Formula & Space group & Method & Remark & Energy relative to the rutile phase [meV per atom] \\
\hline
anatase-type SnO2 & - & TPSS & - & 62.58 \\
β-cristobalite SiO2 & I-42d, No. 122 & revPBE & doubtful: it includes the strain energy of another functional's geometry & -245.9 \\
GeO2 & I4_1/amd, No. 141 & PBE & - & 53.32 \\